First-principles data

compound, case, theory, remark, result
a Si dangling bond (backed by three Si) near the interface of HfO2 on Si(001), "0.6 Å into the Si from interface 1, the upper (001) face of Si against HfO2, total charge 0, reaction: Si-H + NH3 → Si-NH2 + H2", r²SCAN, one path at one site in one model; the bonds that change differ from those named; not checked against measurements, forward barrier height 0.35 eV; ETS − EFS 0.54 eV; reaction energy (negative = exothermic) -0.20 eV
O vacancy near the interface of SiO2 on Si-strained Si0.5Ge0.5(001), "2.0 Å into the amorphous SiO2 from interface 1, total charge 0, reaction: Si-Si + HF → Si-F + H-Si", r2SCAN+rVV10, "one path at one site in one model; an end point may not be fully relaxed; more than one step, with one saddle converged; not checked against measurements", forward barrier height 1.07 eV
"SiO2 on strained Si0.75Ge0.25(001), lattice-matched in-plane to Si", "Si dangling bond (backed by two Si and one Ge, a model of the Pb1 centre) near the interface, 1.0 Å into the Si0.75Ge0.25 from interface 1, total charge 0, reaction: Si-F + H2O → Si-OH + HF", HSE, one path at one site in one model; a higher saddle may be missing; not checked against measurements, forward barrier height 1.37 eV; ETS − EFS 1.02 eV
vacant O site near the interface of (001)-oriented monoclinic HfO2 on amorphous SiO2, "0.6 Å into the amorphous SiO2 from interface 1, total charge +2, reaction: H in the O vacancy + H on a nearby anion → the vacancy + H2", HISS, one path at one site in one model; not checked against measurements, forward barrier height 0.56 eV; ETS − EFS 1.34 eV; reaction energy (negative = exothermic) -0.78 eV
C_2O≡Si• near the interface of SiO2 on 3C-SiC(001), "0.8 Å into the 3C-SiC from interface 1, total charge 0, reaction: Si• + H2 → Si-H + H", r²SCAN, one path at one site in one model; the reactants have a lower arrangement; the same calculation in HSE06 missed its lab check, forward barrier height 0.71 eV
"threefold-coordinated Si atom (two Si neighbors, one O neighbor, one dangling bond) near the substrate interface in Si(001)/SiO2/HfO2 model 2", "0.5 Å into the Si from interface 1, the upper (001) face of Si against SiO2, total charge -1, reaction: Si-H + H in a bond of the channel → bare Si + H2", HSE, one path at one site in one model; the bonds that change differ from those named; an end point may not be fully relaxed; the reactants have a lower arrangement; this method missed its lab check, forward barrier height 1.21 eV
"dangling bond on a Ga atom back-bonded to two As and one O, near the interface between Al2O3 and In0.5Ga0.5As(001) terminated by cations", "0.5 Å into the In0.5Ga0.5As from interface 2, the lower cation-terminated (001) face of In0.5Ga0.5As against Al2O3, total charge -1, reaction: Ga-H → bare Ga + H in a nearby bond", r²SCAN, one path at one site in one model; the bonds that change differ from those named; not checked against measurements, forward barrier height 1.27 eV; ETS − EFS 0.42 eV; reaction energy (negative = exothermic) 0.85 eV
oxygen vacancy close to the interface between amorphous Al2O3 and (-201) β-Ga2O3, "3.1 Å into the amorphous Al2O3 from interface 1, total charge +2, reaction: H in the O vacancy + H on a nearby anion → the vacancy + H2", r²SCAN, one path at one site in one model; not checked against measurements, forward barrier height 0.13 eV; ETS − EFS 0.27 eV; reaction energy (negative = exothermic) -0.14 eV